{"compound": "Sc4InN5", "space_group": "I4/mmm", "system": "+0.75% biaxial strain in the (001) plane", "method": "SevenNet-l3i5+D3(BJ) (machine-learned potential)", "strain energy per atom [meV atom⁻¹]": 1.658, "average in-plane stress (tensile positive) [GPa]": 2.993}
{"compound": "Zn2SeTe", "space_group": "R3m", "system": "-2% uniaxial strain along [0001]", "method": "PBEsol", "strain energy per atom [meV atom⁻¹]": 2.886, "axial stress under uniaxial loading (tensile positive) [GPa]": -1.758}
{"compound": "Sn3GeO8", "space_group": "I-42m", "system": "-2.4% biaxial strain in the (001) plane", "method": "PBEsol", "strain energy per atom [meV atom⁻¹]": 16.72, "average in-plane stress (tensile positive) [GPa]": -10.40}
{"compound": "Ba2SnTiO6", "space_group": "P4/mmm", "system": "+1% uniaxial strain along [100], other dimensions held", "method": "PBE", "strain energy per atom [meV atom⁻¹]": 1.046, "axial stress under uniaxial loading (tensile positive) [GPa]": 2.341}
{"compound": "MgZn4O5", "space_group": "Cm", "system": "+2% biaxial strain in the (100) plane", "method": "rigid-ion Morse (force field)", "strain energy per atom [meV atom⁻¹]": 4.983, "average in-plane stress (tensile positive) [GPa]": 3.414}
{"compound": "zinc-blende SiGe", "system": "+2.4% biaxial strain in the (110) plane", "method": "SCAN", "strain energy per atom [meV atom⁻¹]": 14.68, "average in-plane stress (tensile positive) [GPa]": 4.476}
{"compound": "θ-Al2O3", "space_group": "C2/m", "system": "-0.5% uniaxial strain along [010]", "method": "PBEsol", "strain energy per atom [meV atom⁻¹]": 0.249, "axial stress under uniaxial loading (tensile positive) [GPa]": -1.700}
{"compound": "calcite-type gallium borate", "system": "-1.5% uniaxial strain along [1-100], other dimensions held", "method": "PBEsol", "strain energy per atom [meV atom⁻¹]": 2.953, "axial stress under uniaxial loading (tensile positive) [GPa]": -6.665}
{"compound": "tetragonal hafnium oxide", "system": "+0.5% uniaxial strain along [001]", "method": "PBE", "strain energy per atom [meV atom⁻¹]": 0.160, "axial stress under uniaxial loading (tensile positive) [GPa]": 1.295}
{"compound": "InPS4", "space_group": "I-4", "system": "+1% uniaxial strain along [100]", "method": "MACE-MPA-0 (machine-learned potential)", "strain energy per atom [meV atom⁻¹]": 0.173, "axial stress under uniaxial loading (tensile positive) [GPa]": 0.212}
{"compound": "ScPb2TaO6", "space_group": "Amm2", "system": "+4.5% biaxial strain in the (100) plane, other dimensions held", "method": "SevenNet-0+D3(BJ) (machine-learned potential)", "strain energy per atom [meV atom⁻¹]": 33.31, "average in-plane stress (tensile positive) [GPa]": 7.087}
{"compound": "NdLa", "space_group": "R-3m", "system": "-0.75% biaxial strain in the (0001) plane", "method": "MACE-MPA-0 (machine-learned potential)", "strain energy per atom [meV atom⁻¹]": 0.877, "average in-plane stress (tensile positive) [GPa]": -0.523}
{"compound": "Sc2AlIn3N6", "space_group": "P1", "system": "-0.75% biaxial strain in the (010) plane", "method": "PBE", "strain energy per atom [meV atom⁻¹]": 1.105, "average in-plane stress (tensile positive) [GPa]": -1.511}
{"compound": "Cu2CN2", "space_group": "I4/mmm", "system": "-2.25% biaxial strain in the (100) plane, other dimensions held", "method": "MACE-MPA-0 (machine-learned potential)", "strain energy per atom [meV atom⁻¹]": -1.604, "average in-plane stress (tensile positive) [GPa]": -3.886}
{"compound": "AgBiCl4", "system": "atomically thin sheet, +1% uniaxial strain along a shortest lattice vector", "method": "PET-OMat-S (machine-learned potential)", "strain energy per atom [meV atom⁻¹]": 0.381, "uniaxial stress (tension positive) [N/m]": 0.239}
{"compound": "Ru2GeSi", "space_group": "P21", "system": "+1.5% uniaxial strain along [010], other dimensions held", "method": "r2SCAN", "strain energy per atom [meV atom⁻¹]": 2.659, "axial stress under uniaxial loading (tensile positive) [GPa]": 4.038}
{"compound": "InGa5N6", "space_group": "Cm", "system": "+3% uniaxial strain along [001], other dimensions held", "method": "PET-OMAD-S (machine-learned potential)", "strain energy per atom [meV atom⁻¹]": 10.65, "axial stress under uniaxial loading (tensile positive) [GPa]": 9.288}
{"compound": "SnSSe", "space_group": "P63mc", "system": "+1.6% biaxial strain in the (0001) plane, other dimensions held", "method": "LDA", "strain energy per atom [meV atom⁻¹]": 5.718, "average in-plane stress (tensile positive) [GPa]": 2.398}
{"compound": "hcp magnesium", "system": "+1.5% uniaxial strain along [11-20]", "method": "MACE-MPA-0 (machine-learned potential)", "strain energy per atom [meV atom⁻¹]": 0.691, "axial stress under uniaxial loading (tensile positive) [GPa]": 0.629}
{"compound": "4H-Ge", "space_group": "P63/mmc", "system": "+1% biaxial strain in the (0001) plane", "method": "PET-OMAD-S (machine-learned potential)", "strain energy per atom [meV atom⁻¹]": 1.926, "average in-plane stress (tensile positive) [GPa]": 1.328}
{"compound": "CoNiCu2", "space_group": "P4mm", "system": "-3.6% biaxial strain in the (001) plane", "method": "EAM (force field)", "strain energy per atom [meV atom⁻¹]": 19.11, "average in-plane stress (tensile positive) [GPa]": -8.096}
{"compound": "BaSr2Sn3O9", "space_group": "P4/mmm", "system": "+0.8% biaxial strain in the (001) plane", "method": "rigid-ion Morse (force field)", "strain energy per atom [meV atom⁻¹]": 1.656, "average in-plane stress (tensile positive) [GPa]": 2.390}
{"compound": "LaAl2B", "space_group": "P6222", "system": "-1% uniaxial strain along [11-20]", "method": "PET-OMAD-S (machine-learned potential)", "strain energy per atom [meV atom⁻¹]": 0.683, "axial stress under uniaxial loading (tensile positive) [GPa]": -1.254}
{"compound": "Sc2NbVAl4Sb4", "space_group": "C222", "system": "+1.6% biaxial strain in the (010) plane", "method": "MACE-MPA-0 (machine-learned potential)", "strain energy per atom [meV atom⁻¹]": 4.999, "average in-plane stress (tensile positive) [GPa]": 2.426}